DFT results

crystal & symmetry & functional & result \\
\hline
RbFe$_{2}$OF$_{5}$ & Imma & r2SCAN+U & net spin moment 0.00 μB per atom \\
BaRh2Sb2 & I4/mmm & r2SCAN & compression modulus 65 GPa \\